Computed values

Sc$_{5}$RuIn$_{4}$ (P4/mmm, no. 123), 99Ru Mössbauer parameters; r2SCAN meta-GGA; Ru isomer shift relative to Ru metal: -0.02 mm/s; ruthenium nuclear quadrupole coupling e²Qq: 0.70 mm/s; electric field gradient V$_{zz}$ at Ru: 8.98 ×10²¹ V/m²; EFG asymmetry (Ru): 0.00
Nd$_{2}$Fe$_{15}$Al$_{2}$ (R$\bar{3}$m, no. 166); r2SCAN meta-GGA; average Bader charge of Nd: 1.41 e; average Bader charge of Fe: -0.31 e; average Bader charge of Al: 0.89 e
hexagonal Mg₃MnH₇ (P6₃/mmc, No. 194); r2SCAN meta-GGA; mean Mg Bader volume: 5.8 Å3; mean Mn Bader volume: 12.1 Å3; mean H Bader volume: 9.4 Å3
Mg$_{2}$CoRuSb$_{2}$ (Ibam, no. 72); r2SCAN meta-GGA; magnitude of the Co spin magnetic moment with spin-orbit coupling: 0.92 μ_B
Ca$_{2}$Mn$_{2}$N$_{3}$ (C2/m, no. 12); r2SCAN meta-GGA; number of 3d electrons per manganese atom in filled states: 5.4; manganese 3d band centre (filled states only, Fermi level at zero): -3.03 eV; number of 2p electrons per nitrogen atom in filled states: 4.5; nitrogen 2p band centre (filled states only, Fermi level at zero): -3.82 eV
Bi (Cmcm); r2SCAN+rVV10; N(E$_{F}$) with SOC: 0.45 per eV per atom
Ni6Be5B (Cmmm); r2SCAN meta-GGA; magnetisation μ$_{0M}$: 0.14 T; Fermi-level spin polarization: 13 %
Y$_{2}$TiRh$_{4}$Ge$_{3}$ (P$\bar{4}$m2, no. 115); r2SCAN meta-GGA; mean ε2 over 800–2500 nm (interband only, no Drude term): 30
hexagonal La(OH)3 (P63/m); r2SCAN meta-GGA; electron DOS effective mass: 0.63 mₑ; effective DOS N$_{c}$ (T = 300 K): 1.3e+19 cm⁻³; energy separation between the two lowest conduction bands: 1.14 eV; hole mass: 1.3 mₑ; m*$_{DOS}$,h: 1.4 mₑ; effective density of states for holes at T = 300 K: 4.3e+19 cm⁻³
D011 NiAl$_{3}$; r2SCAN meta-GGA; electric field gradient V$_{zz}$ at Ni: -0.62 ×10²¹ V/m²; EFG asymmetry (Ni): 0.92; size of the Ni NMR quadrupolar coupling C$_{Q}$: 2.43 MHz; position of the highest-frequency peak in the nickel NQR spectrum: 1.37 MHz
CsN$_{2}$H$_{5}$S$_{2}$O$_{6}$ (P2$_{1}$2$_{1}$2$_{1}$, no. 19); r2SCAN+rVV10; average Bader charge of Cs: 0.93 e; average Bader charge of N: -1.33 e; average Bader charge of H: 0.50 e; average Bader charge of S: 3.84 e; average Bader charge of O: -1.41 e
In$_{5}$Sb (Cmmm, no. 65); r2SCAN meta-GGA; V/N: 27.4 Å³ per atom
CrIr4 (I4/m); r2SCAN meta-GGA; N(E$_{F}$) with SOC: 0.81 per eV per atom; atomisation energy per atom including spin-orbit effects: 5.96 eV/atom
SrMnF$_{6}$ (R$\bar{3}$, no. 148); r2SCAN+U shifted to the HSE06 gap; ordinary-ray index of refraction at a wavelength of 589 nm: 1.57; refractive index for 589 nm light polarised parallel to the c-axis: 1.58
SmPdHg (P$\bar{6}$2m, no. 189); r2SCAN meta-GGA; average Bader charge of Sm: 1.57 e; average Bader charge of Pd: -0.94 e; average Bader charge of Hg: -0.64 e
Ag$_{2}$In$_{3}$Ga$_{9}$ (Immm, no. 71); r2SCAN meta-GGA; bare plasma frequency ω$_{pl}$: 6.17 eV; Fermi-surface rms average of v$_{F}$: 9.67 ×10⁵ m/s; figure of merit ρ$_{0λ}$: 13.2 ×10⁻¹⁶ Ω m²; lowest plasma frequency ω$_{p}$: 5.38 eV; ħω_p (max): 7.02 eV; ρλ product along the best axis: 10.6 ×10⁻¹⁶ Ω m²